* Au4ScHfMg2Sr2 [C222, orthorhombic]: PBEsol volume 24 Å³ per atom